The (11-20) surface of Nd3CuGeS7 in P63 (ending in Nd over NdS) was studied in r2SCAN, where its γ$_{surf}$ equals 0.94 J/m2.
A (101) slab of Ti$_8$ON$_4$ in No. 115 (top layer a half-occupied layer of Ti, then Ti$_2$N) was studied in r2SCAN, where its workfunction equals 3.05 eV.